DFT results

r2SCAN+rVV10 gives triclinic C11H9AgClN3S [P-1, No. 2] an electron DOS effective mass of 11 m₀, a N_C (300 K) of 8.7e+20 cm^-3, a CB1–CB2 separation of 0.01 eV, an effective mass of holes of 13 m₀, a m*_DOS,h of 9.1 m₀ and an effective valence band density of states (300 K) of 6.9e+20 cm^-3.
r2SCAN predicts that NaLiMgF4 [Imma] has an electron DOS effective mass of 0.64 m₀, a N_C (300 K) of 1.3e+19 cm^-3, a CB1–CB2 separation of 4.14 eV, an effective mass of holes of 7.3 m₀, a m*_DOS,h of 12 m₀ and an effective valence band density of states (300 K) of 1e+21 cm^-3.
r2SCAN predicts that rhombohedral GeTa(PO4)3 [R3c, No. 161] has an electron DOS effective mass of 7.2 m₀, a N_C (300 K) of 4.8e+20 cm^-3, a CB1–CB2 separation of 0.07 eV, an effective mass of holes of 3.1 m₀, a m*_DOS,h of 2.8 m₀ and an effective valence band density of states (300 K) of 1.2e+20 cm^-3.
r2SCAN predicts that monoclinic MgAl2GeO6 [C2/c, No. 15] has an electron DOS effective mass of 0.45 m₀, a N_C (300 K) of 7.6e+18 cm^-3, a CB1–CB2 separation of 2.04 eV, an effective mass of holes of 3.1 m₀, a m*_DOS,h of 3.5 m₀ and an effective valence band density of states (300 K) of 1.6e+20 cm^-3.